Calculated properties

HCOOH* → CHOH* + O* on EtCp-precovered Ru(0001) (1.9 EtCp/nm²), 1.59 nm² cell; harmonic transition-state theory on rev-vdW-DF2 (remark: this method missed its lab check on clean surfaces' barriers; an adsorbed state may be short-lived); log10 of the backward rate constant in s⁻¹ (300 °C, per site at unit coverages) 2.3
CH3C(CH3)N adsorbed on the W(110) surface; rev-vdW-DF2; shortest bond from adsorbate C to surface W 2.28 Å; shortest bond from adsorbate N to surface W 2.07 Å; longest C-C bond length within the adsorbate 1.52 Å; C-N bond length within the adsorbate 1.41 Å
isolated Pd atom on a suspended pristine 1H-MoTe2 monolayer; r2SCAN+rVV10 (remark: not checked against measurements); barrier to pass through the sheet from where it lands 1.03 eV
Si vacancy near the SiO2/Si0.75Ge0.25(001) interface (Si0.75Ge0.25 strained to Si), 2.0 Å into the Si0.75Ge0.25 from interface 2, at a site bonded to 4 Si; r2SCAN (remark: one site in one model; shallow levels aren't counted; the defect moves or rebonds away from this site; includes a wider rearrangement of the stack); stable charge across the gap of Si0.75Ge0.25 0.00 e
rutile TiO2, (111) film strained 25% of the way to the lattice of SnO2, space group C2/c, the ideal rutile cell's axes a ≤ b; LDA (remark: the same calculation in r2SCAN+rVV10 missed its lab check; its symmetry isn't settled; r2SCAN+rVV10 missed a lab check of how strain shifts anatase's soft mode; undoped rutile TiO2 comes out much too soft); soft-mode frequency along a 57 cm-1; soft-mode frequency along b 57 cm-1; soft-mode frequency along c 57 cm-1; soft-mode share of the ionic permittivity along a 0.45; soft-mode share of the ionic permittivity along b 0.45; soft-mode share of the ionic permittivity along c 0.83
a (111) superlattice of perovskite SrTiO3 and BaTiO3, 1 and 3 cation planes in turn, stress-free, space group R3m, pseudocubic axes a ≤ b ≤ c; PBEsol (remark: the same calculation in PBEsol on the r2SCAN+rVV10 structure missed its lab check); optical permittivity along a 6.07; optical permittivity along b 6.07; optical permittivity along c 6.08
amorphous SiO2 with 4.1 OH per nm², reaction [C2H2N3]* + Mo(CO)6 → [C2H2N3]Mo(CO)5* + CO at a full inhibitor layer of 1,2,4-triazole (bound by triazole + OH* → C2H2N3* + H2O; 3.4 per nm²), 1.45 nm² cell, gas at 10 Pa; transition-state theory on optB88-vdW//r2SCAN+rVV10 (remark: not checked against measurements; an unconfirmed saddle; one patch of a glass that a learned potential made; the slab has a lower form; with estimated vibrations); log10 of the net rate per site in s⁻¹, ignoring competing reactions (150 °C) -8.1; log10 of the net rate per site in s⁻¹, ignoring competing reactions (250 °C) -6.4; log10 of the net rate per site in s⁻¹, ignoring competing reactions (350 °C) -5.3
LuOs2Si2 [I4/mmm], r2SCAN structure; PBEsol + Boltzmann transport with a constant mean free path (remark: the same calculation in r2SCAN missed its lab check); apparent carrier density from the size of the mean Hall coefficient at 295 K 3.39 ×10²² cm⁻³; Hall mobility at 295 K per nm of mean free path 1.58 cm²/(V s)
amorphous In-Ga-Zn oxide (In:Ga:Zn = 10:1:1), Zn atom (bonded to 4 O at 1.91 to 2.04 Å), defect-free, quenched sample 4; LAK on r2SCAN geometries (remark: such values missed their lab check; a learned potential made the glass; the sign means little, as η is near 1); quadrupole coupling C_Q of ⁶⁷Zn -17.0 MHz
gas-phase dissociation SiMe3Et → SiMe3 + C2H5; ωB97M-V//ωB97X-D3(BJ) (remark: not checked against measurements); bond dissociation energy at 0 K 3.83 eV
perovskite SrTiO3 with 2 Y for Sr and 1 Sr vacancy in 4 formula units, lowest arrangement found, stress-free, space group Pm; HSE06 on r2SCAN+rVV10 geometries (remark: not checked against measurements); calculated band gap 4.2 eV
gas-phase formation of WO2(HCOO)Cl and HCl from WO2Cl2 and HCOOH by protonolysis; ωB97X-D3(BJ); W-O distance (new bond in the first product) 2.13 Å; W-O Mayer bond order (new bond in the first product) 1.04; Hirshfeld charge on the W in the first product 0.81 e; H-Cl distance (new bond in the second product) 1.28 Å; H-Cl Mayer bond order (new bond in the second product) 0.99